Calculated properties

Task: estimate the r2SCAN meta-GGA result for scandium tin fluoride (ScSnF7) (Imma, no. 74).
Answer: first-stage gravimetric F2 release capacity 8.5 %

Task: estimate the r2SCAN meta-GGA result for BeMnF6 (Cc).
Answer: first-stage gravimetric F2 release capacity 10.7 %

Task: estimate the r2SCAN meta-GGA result for PbGeF6 (R-3).
Answer: first-stage gravimetric F2 release capacity 19.3 %

Task: estimate the r2SCAN meta-GGA result for ZrSnF8 (P42/m).
Answer: first-stage gravimetric F2 release capacity 5.2 %

Task: estimate the r2SCAN+U result for magnesium chromium fluoride (MgCrF7) (Imma, no. 74).
Answer: first-stage gravimetric F2 release capacity 9.1 %